Computed values

Crystal  Space group  Method  Computed smallest direct gap [eV]
CdMgO4Zn2  No. 6  HSE06@PBE  2.309
HfGeSi4N8  Pm  HSE06@PBE  4.255